Within LAK on r2SCAN geometries, an O atom (bonded to 3 In and 1 Ga at 1.89 to 2.50 Å) in amorphous In-Ga-Zn oxide (In:Ga:Zn = 3:2:1) (defect-free, quenched sample 6) (remark: such values missed their lab check; a learned potential made the glass; the sign means little, as η is near 1) is found to have a quadrupole coupling C_Q of ¹⁷O of 2.66 MHz. Within HSE06 on r2SCAN geometries, an O atom (bonded to 2 Ga and 2 Zn; to 1 Ga and 2 Zn without the defect; 3.35 Å from the defect) at interstitial H (charge +1; as a hydroxyl; nearest metals Ga at 2.4 Å, Zn at 2.4 Å, Ga at 2.7 Å, Ga at 2.7 Å and Zn at 2.9 Å) in amorphous Ga-Zn mixed oxide with a molar Ga-to-Zn ratio of 1:1 (remark: such values missed their lab check; a learned potential made the glass; includes a lasting rearrangement of the glass) is found to have a quadrupole coupling C_Q of ¹⁷O of -3.51 MHz. Within LAK on r2SCAN geometries, an O atom (bonded to 2 In and 1 Ga; 2.90 Å from the defect) at an O vacancy (charge +2; the missing O was bonded to 1 In, 1 Ga and 2 Zn; nearest metals Zn at 1.9 Å, Ga at 2.0 Å, Zn at 2.4 Å, In at 2.5 Å and Ga at 3.2 Å) in InGaZnO4 in the amorphous phase (remark: such values missed their lab check; a learned potential made the glass) is found to have a quadrupole coupling C_Q of ¹⁷O of 5.60 MHz. An O atom (bonded to 3 Ga; 2.95 Å from the defect) at an O vacancy holding two H (charge +2; as one H on metal and a hydroxyl; the missing O was bonded to 3 Ga; nearest metals Ga at 1.8 Å, Ga at 1.8 Å, Ga at 2.3 Å, Ga at 2.9 Å and Ga at 3.3 Å) in Ga2O3 in the amorphous phase was studied in HSE06 on r2SCAN geometries (remark: such values missed their lab check; a learned potential made the glass), where its quadrupole coupling C_Q of ¹⁷O equals -4.23 MHz. Within DFT (r2SCAN), an O atom (bonded to 1 In and 2 Ga; 3.25 Å from the defect) at an O vacancy with one H 2.1 Å away (charge -1; as H on metal; the missing O was bonded to 2 In and 1 Ga; the metals nearest to the vacant site are Ga at 1.5 Å, In at 1.7 Å, In at 2.3 Å, Ga at 3.8 Å and In at 3.9 Å) in amorphous In-Ga-Zn oxide (In:Ga:Zn = 2:1:1) (remark: such values missed their lab check; a learned potential made the glass; metals trap two of the electrons, and in HSE06 such forms are almost never as stable as charge +1) is found to have a quadrupole coupling C_Q of ¹⁷O of 4.88 MHz and a field-gradient asymmetry η of 0.61. Within LAK on r2SCAN geometries, an O atom (bonded to 1 In and 2 Ga at 1.82 to 2.36 Å) in amorphous phase of In-Ga-Zn-O with 2:3:1 cation stoichiometry (quenched sample no. 3, free of defects) (remark: such values missed their lab check; a learned potential made the glass) is found to have a quadrupole coupling C_Q of ¹⁷O of 4.03 MHz. An O atom (bonded to 2 In and 2 Zn at 1.94 to 2.20 Å) in amorphous In-Zn mixed oxide with a molar In-to-Zn ratio of 1:2 (quenched sample no. 3, free of defects) was studied in r2SCAN with semicore states (remark: such values missed their lab check; a learned potential made the glass), where its quadrupole coupling C_Q of ¹⁷O equals -1.60 MHz. Within LAK on r2SCAN geometries, an O atom (bonded to 1 In, 1 Ga and 2 Zn; 2.81 Å from the defect) at an O vacancy (charge 0; the missing O was bonded to 1 Ga and 2 Zn; nearest metals Ga at 1.5 Å, Zn at 1.7 Å, Zn at 2.2 Å, Zn at 3.1 Å and Zn at 3.2 Å) in amorphous phase of In-Ga-Zn-O with 1:1:4 cation stoichiometry (remark: such values missed their lab check; a learned potential made the glass; the sign means little, as η is near 1) is found to have a quadrupole coupling C_Q of ¹⁷O of -2.65 MHz. An O atom (bonded to 2 Ga and 1 Zn; 3.99 Å from the defect) at an O vacancy holding one H (charge -1; as H on metal; the missing O was bonded to 1 In and 2 Ga; nearest metals Ga at 1.8 Å, Ga at 2.0 Å, In at 2.5 Å, Zn at 3.3 Å and Ga at 3.4 Å) in amorphous In-Ga-Zn oxide (In:Ga:Zn = 1:4:1) was studied in DFT (r2SCAN) (remark: such values missed their lab check; a learned potential made the glass; it may ionize in a larger cell; metals trap two of the electrons, and in HSE06 such forms are almost never as stable as charge +1), where its quadrupole coupling C_Q of ¹⁷O equals 5.69 MHz and its field-gradient asymmetry η equals 0.47. Within LAK on r2SCAN geometries, an O atom (bonded to 2 In and 1 Ga; to 1 In and 2 Ga without the defect; 2.14 Å from the defect) at an O vacancy (charge +2; the missing O was bonded to 3 In and 1 Ga; nearest metals In at 2.1 Å, Ga at 2.2 Å, In at 2.3 Å, In at 2.6 Å and Ga at 3.4 Å) in amorphous In-Ga mixed oxide with a molar In-to-Ga ratio of 1:1 (remark: such values missed their lab check; a learned potential made the glass; the sign means little, as η is near 1) is found to have a quadrupole coupling C_Q of ¹⁷O of -5.77 MHz. An O atom (bonded to 3 Ga; 3.14 Å from the defect) at interstitial H (charge +1; as a hydroxyl; nearest metals Ga at 2.3 Å, Ga at 2.8 Å, Ga at 2.9 Å, Zn at 2.9 Å and Ga at 3.1 Å) in amorphous Ga-Zn oxide (Ga:Zn = 5:1) was studied in HSE06 on r2SCAN geometries (remark: such values missed their lab check; a learned potential made the glass), where its quadrupole coupling C_Q of ¹⁷O equals 5.35 MHz. An O atom (bonded to 4 Zn; 2.80 Å from the defect) at an O vacancy holding one H (charge +1; as H on metal; the missing O was bonded to 1 In and 3 Zn; nearest metals Zn at 1.7 Å, Zn at 2.2 Å, In at 2.2 Å, Zn at 2.5 Å and Zn at 3.2 Å) in amorphous In-Zn mixed oxide with a molar In-to-Zn ratio of 1:3 was studied in HSE06 on r2SCAN geometries (remark: such values missed their lab check; a learned potential made the glass), where its quadrupole coupling C_Q of ¹⁷O equals -3.09 MHz. Within HSE06 on r2SCAN geometries, an O atom (bonded to 2 Ga and 2 Zn; 2.91 Å from the defect) at interstitial H (charge -1; as H on metal; nearest metals Ga at 1.6 Å, Zn at 1.9 Å, Ga at 3.0 Å, Ga at 3.3 Å and Ga at 3.6 Å) in amorphous Ga-Zn mixed oxide with a molar Ga-to-Zn ratio of 2:1 (remark: such values missed their lab check; a learned potential made the glass; usually not the lowest form at this charge; includes a lasting rearrangement of the glass) is found to have a quadrupole coupling C_Q of ¹⁷O of -4.17 MHz. An O atom (bonded to 3 In; 3.22 Å from the defect) at an O vacancy holding two H (charge +2; as one H on metal and a hydroxyl; the missing O was bonded to 2 Ga; nearest metals Ga at 1.8 Å, Ga at 2.0 Å, Ga at 2.7 Å, In at 3.3 Å and In at 3.5 Å) in amorphous In-Ga oxide (In:Ga = 1:2) was studied in HSE06 on r2SCAN geometries (remark: such values missed their lab check; a learned potential made the glass), where its quadrupole coupling C_Q of ¹⁷O equals 4.60 MHz. Within DFT (r2SCAN), an O atom (bonded to 4 In; 2.66 Å from the defect) at interstitial H (charge -1; as H on metal; nearest metals In at 1.9 Å, In at 2.1 Å, In at 2.9 Å, In at 3.3 Å and In at 3.4 Å) in amorphous In2O3 (remark: such values missed their lab check; a learned potential made the glass; usually not the lowest form at this charge) is found to have a quadrupole coupling C_Q of ¹⁷O of 2.00 MHz and a field-gradient asymmetry η of 0.56. An O atom (bonded to 1 In and 2 Ga; 3.14 Å from the defect) at an O vacancy (charge +2; the missing O was bonded to 2 In and 1 Ga; nearest metals Ga at 2.0 Å, In at 2.5 Å, In at 3.0 Å, In at 3.2 Å and Ga at 3.4 Å) in amorphous In-Ga oxide (In:Ga = 3:1) was studied in DFT (r2SCAN) (remark: such values missed their lab check; a learned potential made the glass; includes a lasting rearrangement of the glass), where its quadrupole coupling C_Q of ¹⁷O equals 5.24 MHz and its field-gradient asymmetry η equals 0.05. An O atom (bonded to 4 Zn; 2.75 Å from the defect) at an O vacancy holding one H (charge -1; as H on metal; the missing O was bonded to 4 Zn; nearest metals Zn at 1.9 Å, Zn at 2.0 Å, Zn at 2.1 Å, Zn at 2.2 Å and Zn at 3.4 Å) in amorphous Ga-Zn mixed oxide with a molar Ga-to-Zn ratio of 1:5 was studied in LAK on r2SCAN geometries (remark: such values missed their lab check; a learned potential made the glass; it may ionize in a larger cell; metals trap two of the electrons, and in HSE06 such forms are almost never as stable as charge +1), where its quadrupole coupling C_Q of ¹⁷O equals 1.60 MHz. An O atom (bonded to 3 In and 1 Zn; 2.96 Å from the defect) at an O vacancy holding one H (charge -1; as H on metal; the missing O was bonded to 2 In and 2 Zn; nearest metals Zn at 1.5 Å, In at 1.7 Å, Zn at 2.1 Å, In at 2.5 Å and In at 3.5 Å) in amorphous phase of In-Ga-Zn-O with 2:1:3 cation stoichiometry was studied in DFT (r2SCAN) (remark: such values missed their lab check; a learned potential made the glass; it may ionize in a larger cell; metals trap two of the electrons, and in HSE06 such forms are almost never as stable as charge +1), where its quadrupole coupling C_Q of ¹⁷O equals 2.81 MHz and its field-gradient asymmetry η equals 0.89. Within LAK on r2SCAN geometries, an O atom (bonded to 3 In and 1 Ga at 1.88 to 2.55 Å) in amorphous In-Ga oxide (In:Ga = 2:1) (defect-free, quenched sample 7) (remark: such values missed their lab check; a learned potential made the glass) is found to have a quadrupole coupling C_Q of ¹⁷O of -2.58 MHz. An O atom (bonded to 3 Ga; 2.88 Å from the defect) at an O vacancy holding one H (charge +1; as H on metal; the missing O was bonded to 3 Ga; nearest metals Ga at 1.9 Å, Ga at 2.2 Å, Ga at 2.5 Å, Ga at 3.4 Å and Ga at 3.4 Å) in amorphous In-Ga oxide (In:Ga = 1:5) was studied in HSE06 on r2SCAN geometries (remark: such values missed their lab check; a learned potential made the glass; includes a lasting rearrangement of the glass), where its quadrupole coupling C_Q of ¹⁷O equals 4.87 MHz. Within HSE06 on r2SCAN geometries, an O atom (neighbours In at 2.07 Å (which has 5 O), In at 2.18 Å (6 O), In at 2.18 Å (6 O); 1.93 Å from the defect) at an O vacancy (charge +2; the missing O was bonded to 4 In; nearest metals In at 2.1 Å, In at 2.2 Å, In at 2.5 Å, In at 2.7 Å and In at 3.0 Å) in amorphous phase of In-Ga-Zn-O with 10:1:1 cation stoichiometry (remark: such values missed their lab check; a learned potential made the glass; includes a lasting rearrangement of the glass) is found to have a quadrupole coupling C_Q of ¹⁷O of 4.57 MHz and a field-gradient asymmetry η of 0.39. An O atom (bonded to 3 In and 1 Zn; 2.76 Å from the defect) at an O vacancy holding one H (charge +1; as H on metal; the missing O was bonded to 3 In and 1 Zn; nearest metals Zn at 2.0 Å, In at 2.1 Å, In at 2.2 Å, In at 2.8 Å and In at 3.5 Å) in amorphous In-Zn oxide (In:Zn = 2:1) was studied in DFT (r2SCAN) (remark: such values missed their lab check; a learned potential made the glass), where its quadrupole coupling C_Q of ¹⁷O equals 2.50 MHz and its field-gradient asymmetry η equals 0.75. Within HSE06 on r2SCAN geometries, an O atom (bonded to 3 In and 1 Ga; 2.87 Å from the defect) at an O vacancy (charge 0; the missing O was bonded to 4 In; nearest metals In at 1.8 Å, In at 2.1 Å, In at 2.4 Å, In at 2.6 Å and In at 3.8 Å) in amorphous phase of In-Ga-Zn-O with 3:1:1 cation stoichiometry (remark: such values missed their lab check; a learned potential made the glass) is found to have a quadrupole coupling C_Q of ¹⁷O of -2.90 MHz. An O atom (bonded to 2 Ga and 2 Zn; 3.61 Å from the defect) at an O vacancy holding two H (charge +2; as one H on metal and a hydroxyl; the missing O was bonded to 1 Ga and 3 Zn; nearest metals Ga at 1.7 Å, Zn at 2.3 Å, Zn at 2.8 Å, Zn at 3.0 Å and Zn at 3.4 Å) in amorphous Ga-Zn oxide (Ga:Zn = 1:2) was studied in DFT (r2SCAN) (remark: such values missed their lab check; a learned potential made the glass), where its quadrupole coupling C_Q of ¹⁷O equals 1.51 MHz and its field-gradient asymmetry η equals 0.20.